Computed values

When LaMgGa [P-62m] (r2SCAN structure) is calculated with LAK + Boltzmann transport with a constant mean free path (remark: the same calculation in r2SCAN missed its lab check; so anisotropic that a polycrystal's value can lie far from the mean), the ordinary R_H at 295 K (H ∥ a, low-field limit, negative if electron-like) is -110 ×10⁻¹⁰ m³/C, the ordinary weak-field Hall coefficient at 295 K with the field along the c axis (negative for electron-like carriers) is 138 ×10⁻¹⁰ m³/C and the ordinary Hall effect (OHE) coefficient averaged over orientations at 295 K (weak field, negative for electrons) is -27.6 ×10⁻¹⁰ m³/C.